Formula & Symmetry & System & Theory & Remark & Result \\
\hline
Hg1 K1 Na1 Te2 & I4̄m2, #119 & - & vdW-DF3-opt1 & - & shear modulus (Hill average) 6.59 GPa; Young's modulus (Hill average) 17.93 GPa; elastic constant C11 40.22 GPa; elastic constant C12 11.40 GPa; elastic constant C13 13.14 GPa; elastic constant C33 37.63 GPa \\
Al6 Pt5 Ru1 & C2/m, #12 & - & optB88-vdW & doubtful: it includes the strain energy of another functional's geometry & formation energy -0.9 eV per atom \\
Cl4 Pd1 Sr1 & I4/mcm, #140 & - & HSE06 hybrid DFT & - & volume 26 Å³ per atom \\
B19 WIr & Pmma & +1.5% biaxial strain in the (100) plane & DFT (PBEsol) & - & lowest optical phonon at the zone centre (negative if imaginary) 100.8 cm⁻¹ \\